ordered GaAs0.25Sb0.75 [Amm2, No. 38]
functional: PET-MAD-S 1.6 (machine-learned potential)
cell volume per atom: 27 Å³/atom